Relaxed structures from a DFT study of interstitial O near the interface of Al2O3 on cation-terminated In0.5Ga0.5As(001)

They can include metastable forms and reference structures, such as a clean host or a free molecule. Learned potentials proposed many of the starting structures, and made any amorphous part.

A periodic cell (Al58As48Ga28H2In28O99, charge +2), relaxed in HSE06:
263
Lattice="11.849 0 0 0 11.7451 0 0.4268 0.5867 31.418" pbc="T T T"
In 6.39 5.383 0.019
Ga 9.091 3.057 0.099
O 7.657 10.388 0.059
Ga 2.584 3.317 0.228
Ga 8.434 8.729 0.196
In 11.533 6.373 0.286
In 6.081 11.749 0.418
Ga 2.93 9.166 0.808
O 10.679 11.565 0.973
As 7.545 1.771 1.633
As 4.302 4.641 1.559
As 10.228 4.614 1.68
As 7.334 7.248 1.738
As 1.668 1.617 1.792
As 1.615 7.397 1.757
As 4.403 10.605 2.016
As 10.316 10.754 2.374
In 11.853 3.104 3.115
In 5.849 3.2 3.122
Ga 3.081 6.026 3.233
Ga 8.863 5.998 3.221
In 5.916 8.893 3.275
Ga 2.979 0.314 3.389
Ga 8.575 0.394 3.41
In 0.188 8.875 3.363
As 1.617 4.566 4.623
As 10.262 1.695 4.692
As 7.485 4.571 4.679
As 10.235 7.516 4.672
As 4.402 1.745 4.755
As 4.308 7.519 4.759
As 7.447 10.43 4.757
As 1.632 10.519 4.79
In 11.892 6.054 6.134
In 5.903 0.202 6.247
In 11.84 0.235 6.23
Ga 2.981 3.184 6.18
Ga 8.863 3.157 6.192
In 5.954 6.066 6.202
Ga 2.976 9.014 6.24
Ga 8.923 9.02 6.191
As 1.624 1.708 7.641
As 10.285 4.605 7.612
As 1.594 7.539 7.643
As 7.545 7.564 7.639
As 7.546 1.67 7.659
As 4.35 4.618 7.654
As 4.328 10.479 7.694
As 10.269 10.481 7.654
Ga 2.974 0.234 9.133
Ga 8.924 0.216 9.136
In 5.961 3.167 9.133
In 11.876 3.163 9.132
Ga 2.995 6.095 9.108
Ga 8.936 6.098 9.093
In 5.956 9.026 9.149
In 11.869 9.019 9.132
As 4.365 1.695 10.576
As 10.303 1.677 10.591
As 1.614 4.667 10.569
As 7.573 4.656 10.564
As 4.372 7.527 10.584
As 10.299 7.532 10.587
As 1.6 10.514 10.573
As 7.561 10.498 10.589
Ga 2.995 3.2 12.004
Ga 8.955 3.199 12.028
Ga 2.972 9.014 11.989
Ga 8.923 9.003 12.041
In 11.895 0.227 12.105
In 6.01 0.276 12.054
In 6.012 6.116 12.094
In 11.91 6.115 12.111
As 4.367 10.48 13.37
As 1.623 1.796 13.489
As 7.595 1.786 13.5
As 4.384 4.624 13.486
As 10.279 10.454 13.504
As 10.333 4.614 13.552
As 1.635 7.625 13.56
As 7.616 7.563 13.585
Ga 3.053 12.004 14.761
Ga 3.041 6.107 14.936
In 5.97 9.131 14.909
Ga 8.972 12.02 14.901
In 5.945 3.182 15.015
In 11.918 3.209 15.111
Ga 8.996 6.045 15.07
In 11.79 8.989 15.076
As 1.583 10.698 16.218
As 4.498 1.452 16.336
As 7.452 10.745 16.32
As 4.489 7.552 16.378
As 10.361 1.579 16.49
As 7.617 4.537 16.524
As 1.761 4.696 16.485
As 10.372 7.423 16.675
Ga 2.894 9.052 17.407
Ga 8.764 9.101 17.516
Ga 3.088 2.91 17.632
In 6.419 6.457 17.793
In 0.426 0.511 18.016
Ga 8.869 2.821 17.997
O 1.525 8.001 18.154
In 6.107 0.39 18.281
In 0.491 6.195 18.281
O 7.381 8.163 18.407
O 1.636 2.135 18.584
O 7.861 1.494 18.93
O 4.364 3.341 18.938
H 9.642 3.724 19
O 2.835 10.021 19.078
O 8.779 10.151 19.137
O 3.436 6.042 19.502
O 4.376 0.712 19.592
Al 1.372 8.981 19.59
O 5.757 10.263 19.674
O 0.769 4.655 19.751
Al 4.626 4.846 19.779
O 6.121 5.833 19.786
Al 7.244 9.306 19.769
O 11.53 9.359 19.851
O 11.678 11.783 19.936
Al 1.198 2.986 20.063
Al 10.223 10.657 20.132
Al 4.068 10.798 20.125
O 11.839 6.994 20.475
Al 4.418 2.26 20.566
Al 8.063 1.489 20.748
O 11.514 2.525 20.805
O 6.324 2.215 20.906
O 2.321 8.336 20.939
Al 3.163 6.836 20.978
O 9.623 0.512 21.118
O 2.651 2.964 21.078
Al 0.526 5.547 21.232
O 7.25 8.23 21.216
Al 6.264 6.724 21.343
Al 11.054 8.37 21.346
O 4.817 4.041 21.367
O 9.64 9.586 21.449
O 8.619 3.119 21.486
Al 11.471 0.867 21.609
O 3.236 10.648 21.778
Al 10.35 3.31 21.92
Al 6.768 3.711 21.892
O 7.403 11.949 21.935
O 2.19 5.691 21.98
O 4.619 6.959 21.972
O 4.355 1.223 22.166
O 11.029 4.931 22.217
O 1.296 0.952 22.368
Al 3.139 4.112 22.417
O 7.006 5.463 22.351
Al 2.215 9.277 22.443
O 9.943 7.418 22.477
Al 8.545 8.584 22.518
O 0.401 9.074 22.521
Al 6.038 1.128 22.586
Al 9.042 11.501 22.801
Al 2.918 12.133 22.798
O 10.924 11.475 23.033
O 11.062 2.352 23.236
O 6.586 2.73 23.35
Al 10.367 6.049 23.467
O 1.675 3.776 23.593
O 2.959 8.138 23.609
O 4.231 4.804 23.668
O 8.612 9.986 23.706
Al 1.086 2.096 23.758
Al 3.888 6.606 23.754
Al 11.877 10.255 23.799
O 7.667 7.715 23.878
O 8.898 1.176 23.956
Al 7.404 5.997 24.019
O 1.862 10.37 24.041
O 9.049 5.195 24.241
O 2.844 1.325 24.335
O 6.213 0.503 24.373
O 11.834 6.395 24.418
Al 7.395 1.803 24.576
Al 1.26 5.139 24.694
O 5.328 6.829 24.757
Al 10.373 1.693 24.876
Al 2.489 9.027 25.058
Al 8.268 8.96 25.136
O 12.147 1.504 25.219
Al 5.114 4.764 25.211
O 6.885 4.83 25.243
O 2.711 5.963 25.229
O 11.099 9.571 25.224
O 6.442 9.597 25.473
O 9.56 7.577 25.578
Al 8.6 4.144 25.701
Al 11.505 7.801 25.678
Al 3.727 1.562 25.843
O 10.286 3.364 25.767
Al 6.1 11.286 25.839
O 4.658 3.133 25.947
Al 5.49 8.182 25.894
O 7.874 2.522 26.066
O 1.351 8.354 26.186
O 3.829 8.832 26.172
O 9.812 0.497 26.28
O 1.087 4.369 26.293
O 4.62 11.921 26.55
Al 10.395 10.517 26.687
Al 0.783 1.1 26.823
O 8.719 9.681 26.769
O 4.624 5.461 26.909
Al 2.7 5.178 26.952
Al 9.518 6.617 27.043
O 11.274 6.607 27.035
O 12.179 11.209 27.006
O 2.433 1.581 27.096
Al 11.479 3.685 27.053
O 6.696 7.542 27.129
O 6.962 12.055 27.229
Al 8.501 1.245 27.347
O 8.823 5.027 27.261
Al 2.723 8.177 27.555
Al 4.907 3.774 27.691
O 11.579 2.098 27.862
O 2.079 6.525 27.961
Al 5.698 6.381 28.125
Al 7.878 8.727 28.086
O 3.153 3.914 28.166
O 10.992 9.438 28.2
Al 5.418 0.567 28.318
O 6.354 4.652 28.443
Al 0.425 6.222 28.394
O 4.339 7.734 28.36
O 4.933 2.239 28.476
O 8.878 2.622 28.524
O 9.074 7.41 28.504
O 11.792 4.544 28.642
O 2.089 9.599 28.626
Al 0.489 10.468 28.56
Al 3.105 2.099 28.701
Al 8.077 4.18 28.698
O 6.528 9.716 28.812
O 9.177 11.983 28.83
O 3.743 12.007 29.128
Al 10.505 1.405 29.177
Al 10.302 8.393 29.456
Al 5.365 8.588 29.501
Al 7.871 11.022 29.622
O 11.818 11.818 29.628
O 11.686 7.188 29.685
O 8.756 9.418 29.671
Al 3.132 10.529 29.713
O 6.225 7.056 29.797
O 6.477 12.153 29.796
O 1.752 2.254 29.867
Al 0.58 3.581 29.989
O 10.872 2.701 30.515
O 8.293 4.643 30.453
H 4.073 3.34 30.648
O 4.285 9.45 30.561
O 1.404 4.696 31.082
O 2.178 10.767 31.179
In 1.057 0.765 31.285
O 10.542 8.648 31.286

A periodic cell (Al58As48Ga28H2In28O98), relaxed in r2SCAN:
262
Lattice="11.849 0 0 0 11.7451 0 0.4268 0.5867 31.418" pbc="T T T"
O 7.75 10.394 0.095
Ga 9.044 3.101 0.182
In 5.367 6.328 0.218
Ga 8.499 8.713 0.281
In 11.581 6.445 0.405
Ga 2.917 9.127 0.405
In 6.159 11.744 0.44
As 4.016 4.545 1.591
As 7.619 1.743 1.696
As 10.131 4.708 1.737
As 7.227 7.352 1.797
As 1.583 7.612 1.815
As 4.273 10.612 1.861
As 10.784 11.132 1.874
As 0.855 0.978 2.151
In 5.831 3.167 3.045
In 11.685 3.241 3.224
Ga 8.709 6.01 3.249
Ga 2.881 6.079 3.222
In 5.877 9.078 3.249
In 11.81 9.127 3.24
Ga 9.002 0.356 3.294
Ga 2.853 0.093 3.43
As 4.26 1.732 4.639
As 10.152 7.575 4.6
As 7.563 10.548 4.636
As 1.553 4.596 4.678
As 7.364 4.573 4.709
As 4.276 7.564 4.692
As 10.207 1.813 4.848
As 1.561 10.388 4.899
In 5.908 0.247 6.096
In 11.783 6.126 6.093
Ga 8.864 9.055 6.129
In 11.829 0.261 6.223
Ga 2.946 3.176 6.167
Ga 8.784 3.216 6.242
In 5.873 6.133 6.18
Ga 2.967 8.96 6.266
As 4.297 4.642 7.644
As 10.213 4.683 7.636
As 7.507 7.604 7.624
As 4.342 10.518 7.628
As 10.218 10.503 7.636
As 1.602 1.729 7.661
As 7.462 1.692 7.664
As 1.546 7.522 7.66
Ga 2.98 0.247 9.097
Ga 8.873 0.233 9.104
In 5.908 3.202 9.13
In 11.829 3.206 9.103
Ga 2.937 6.089 9.111
Ga 8.886 6.159 9.099
In 5.927 9.07 9.121
In 11.828 9.052 9.107
As 4.329 1.718 10.586
As 10.255 1.704 10.569
As 1.572 4.675 10.59
As 7.538 4.689 10.568
As 4.332 7.554 10.561
As 10.263 7.575 10.601
As 1.59 10.534 10.551
As 7.534 10.52 10.595
Ga 2.959 3.214 12.007
Ga 8.925 3.227 12.016
Ga 2.945 9.034 11.974
Ga 8.898 9.039 12.045
In 5.989 0.305 12.05
In 11.868 0.253 12.067
In 11.872 6.143 12.113
In 5.973 6.151 12.08
As 4.34 10.499 13.368
As 1.594 1.81 13.488
As 7.583 1.813 13.507
As 4.353 4.649 13.486
As 10.258 10.486 13.506
As 10.301 4.631 13.566
As 1.616 7.647 13.565
As 7.593 7.586 13.587
Ga 3.028 0.281 14.752
Ga 8.965 0.308 14.907
Ga 3.018 6.129 14.938
In 5.952 9.156 14.909
In 5.925 3.209 15.012
In 11.902 3.223 15.12
Ga 8.962 6.066 15.074
In 11.766 9.009 15.076
As 1.568 10.72 16.214
As 4.478 1.47 16.331
As 7.446 10.771 16.323
As 4.473 7.571 16.384
As 10.357 1.587 16.518
As 7.594 4.557 16.541
As 1.758 4.711 16.495
As 10.343 7.442 16.684
Ga 2.879 9.075 17.392
Ga 8.752 9.132 17.526
Ga 3.097 2.931 17.644
In 6.398 6.481 17.817
In 0.443 0.517 18.049
Ga 8.87 2.853 17.999
O 1.513 8.009 18.132
In 6.098 0.42 18.282
In 0.466 6.204 18.283
O 7.372 8.191 18.421
O 1.661 2.144 18.61
O 7.869 1.517 18.927
O 4.375 3.358 18.957
H 9.642 3.756 18.999
O 2.807 10.043 19.066
O 8.769 10.18 19.156
O 3.491 6.079 19.527
O 4.353 0.731 19.584
Al 1.353 8.979 19.576
O 5.739 10.272 19.678
O 0.818 4.674 19.756
Al 4.658 4.858 19.803
O 6.159 5.841 19.822
Al 7.236 9.332 19.79
O 11.499 9.359 19.826
O 11.712 11.782 19.981
Al 1.221 3.002 20.087
Al 10.223 10.685 20.146
Al 4.05 10.812 20.113
O 11.849 7.009 20.471
Al 4.414 2.262 20.588
Al 8.068 1.493 20.747
O 11.514 2.55 20.787
O 6.323 2.212 20.906
O 2.322 8.334 20.914
Al 3.21 6.859 21.015
O 9.627 0.531 21.109
O 2.671 2.992 21.113
Al 0.569 5.569 21.237
O 7.268 8.251 21.231
Al 11.041 8.379 21.339
O 4.84 4.057 21.399
Al 6.294 6.739 21.385
O 8.622 3.129 21.487
O 9.641 9.621 21.482
Al 11.472 0.906 21.634
O 3.232 10.648 21.754
Al 10.357 3.342 21.916
Al 6.774 3.707 21.908
O 7.401 11.925 21.91
O 2.223 5.704 21.986
O 4.658 6.995 22.027
O 4.355 1.197 22.164
O 11.063 4.951 22.204
O 1.31 0.98 22.365
O 7.041 5.455 22.363
Al 2.207 9.283 22.407
Al 3.182 4.148 22.466
O 9.952 7.423 22.478
O 0.394 9.095 22.496
Al 6.04 1.102 22.589
Al 8.549 8.593 22.552
Al 9.028 11.482 22.809
Al 2.911 12.108 22.823
O 10.91 11.499 23.038
O 11.078 2.358 23.211
O 6.582 2.711 23.356
Al 10.419 6.063 23.476
O 1.71 3.806 23.633
O 2.919 8.151 23.593
O 4.279 4.851 23.727
O 8.582 9.977 23.748
Al 1.133 2.118 23.766
Al 11.87 10.279 23.779
O 8.891 1.184 23.932
Al 3.926 6.669 23.853
O 7.665 7.685 23.872
Al 7.511 5.963 24.015
O 1.86 10.447 23.97
O 9.123 5.132 24.203
O 6.223 0.463 24.349
O 2.876 1.36 24.333
O 11.895 6.407 24.402
Al 7.387 1.786 24.594
Al 10.397 1.67 24.847
Al 1.302 5.157 24.757
O 5.27 6.892 24.951
Al 2.464 9.113 25.007
O 12.172 1.467 25.186
O 6.952 4.845 25.248
Al 8.202 8.913 25.187
O 11.133 9.582 25.207
Al 5.179 4.818 25.287
O 2.749 5.996 25.291
O 9.61 7.517 25.536
O 6.428 9.547 25.58
Al 8.673 4.115 25.7
Al 11.533 7.814 25.66
O 10.363 3.332 25.769
Al 6.068 11.248 25.82
Al 3.764 1.577 25.854
O 4.77 3.103 25.983
O 7.922 2.509 26.063
O 1.363 8.387 26.143
O 3.775 9.069 26.093
Al 5.403 8.206 26.196
O 9.856 12.217 26.225
O 1.137 4.396 26.351
O 4.613 11.926 26.535
Al 10.424 10.497 26.695
Al 0.807 1.112 26.801
O 8.804 9.623 26.763
Al 2.8 5.247 27.002
O 4.733 5.417 27.007
Al 9.594 6.602 27.05
O 11.36 6.639 27.025
O 12.19 11.236 27.036
O 2.433 1.653 27.056
Al 11.517 3.712 27.095
O 6.938 7.457 27.108
O 8.94 4.99 27.243
O 6.988 12.043 27.16
Al 8.555 1.173 27.311
Al 2.743 8.312 27.488
Al 4.995 3.626 27.75
O 11.712 2.128 27.929
O 2.176 6.615 27.992
O 4.556 7.938 27.997
O 3.222 3.911 28.128
Al 5.96 6.282 28.119
Al 8.05 8.647 28.133
O 11.025 9.444 28.214
Al 5.536 12.117 28.349
O 9.062 2.538 28.449
O 6.498 4.461 28.406
Al 0.492 6.32 28.418
O 9.242 7.373 28.544
O 4.766 2.014 28.578
O 2.037 9.623 28.64
Al 0.465 10.519 28.604
Al 2.945 2.212 28.709
Al 8.256 4.106 28.706
O 11.781 4.636 28.658
O 6.844 9.726 28.797
O 9.259 11.907 28.755
O 4.637 10.624 28.972
Al 10.493 1.444 29.177
Al 5.374 8.901 29.321
O 2.56 0.619 29.51
Al 10.413 8.391 29.538
Al 3.063 10.716 29.596
O 6.269 7.113 29.652
O 11.825 7.286 29.732
Al 8.003 10.97 29.655
O 11.753 11.833 29.728
O 8.93 9.388 29.774
O 6.671 12.222 29.787
H 3.783 5.399 30.014
Al 12.248 3.818 30.136
O 2.001 2.963 30.189
O 8.648 4.587 30.31
O 10.955 2.659 30.592
Ga 2.876 4.648 31.014
O 4.748 8.685 31.008
In 1.214 0.964 31.09
O 1.09 5.092 31.163
O 10.617 8.643 31.404
